Computed values

Crystal  Case  Theory  Remark  Result
antiparallel-stacked PtSe₂ bilayer (interlayer sliding, AbC AcB → AbC BaC)  sites labeled bottom to top, uppercase for anions and lowercase for cations  rev-vdW-DF2  not checked against measurements; sensitive to the choice of valence shells  interlayer binding energy 22.10 meV/Å^2; activation energy for interlayer sliding 30.43 meV per unit cell; sliding energy barrier per unit area 2.549 meV/Å^2; maximum shear stress along the interlayer sliding path 605 MPa
a 3-layer stack of MoS2 in AbA CaC AbA stacking  sites lettered from the bottom, anions in capitals  r2SCAN+rVV10  not checked against measurements  interlayer binding energy per unit area per interface 21.89 meV/Å^2
parallel-oriented WSe₂ bilayer during a lateral shift of its top layer from AbA BcB to AbA CaC stacking  anion sites in capitals, lowest plane first, at a biaxial strain of -2%  optB86b-vdW  not checked against measurements; sensitive to the choice of valence shells  interlayer binding energy 24.91 meV/Å^2; activation energy for interlayer sliding 14.39 meV per unit cell; sliding energy barrier per unit area 1.592 meV/Å^2; maximum shear stress along the interlayer sliding path 431 MPa
stack of MoSe2, WSe2 and WSe2 (bottom to top) in AbA CaC BcB stacking  stacking sequence read from the bottom up, capital letters denote anions, lattice-matched by strain  LDA  not checked against measurements; the LDA lacks long-range dispersion  interlayer binding energy per unit area per interface 12.63 meV/Å^2
1L-MoS₂ on polar 1L-CuBiP₂S₆  2×2 on 1×1 supercell, polar layer strained to match, polarization pointing away from MoS₂, which sits on the Cu-free side  r2SCAN+rVV10  not checked against measurements  interlayer binding energy 15.85 meV/Å^2; d_int (distance between the layers' facing atomic planes) 3.300 Å; ΔV (vacuum above minus vacuum below) -0.335 V; interlayer electron transfer (polar layer → MoS₂) 1.78 ×10¹² cm⁻²
4-layer stack of H-MoTe2 in AbA CaC BcB CbC stacking  sites labeled bottom to top, uppercase for anions and lowercase for cations  r2SCAN+rVV10  not checked against measurements  interlayer binding energy per unit area per interface 21.96 meV/Å^2; potential step (top vacuum minus bottom vacuum) 104.8 mV; 2D sheet polarization normal to the plane (positive toward the top) 0.928 pC/m
a bilayer of α-In2Se3 (fourfold side up) on α-In2Se3 (fourfold side down) sliding from AbBcA BaCcB to AbBcA CbAaC stacking  at -2% biaxial strain, sites lettered from the bottom, anions in capitals  optB86b-vdW  not checked against measurements; a layer's own planes slip at some shifts, so it may keep its form only by symmetry; sensitive to the choice of valence shells  interlayer binding energy 20.16 meV/Å^2; maximum shear stress along the interlayer sliding path 334 MPa
a 3-layer stack of WSi2N4 in AbBcBbA BcCaCcB AbBcBbA stacking  sites lettered from the bottom, anions in capitals  r2SCAN+rVV10  not checked against measurements  interlayer binding energy per unit area per interface 27.52 meV/Å^2; potential step (top vacuum minus bottom vacuum) 0.0 mV; 2D sheet polarization normal to the plane (positive toward the top) 0.000 pC/m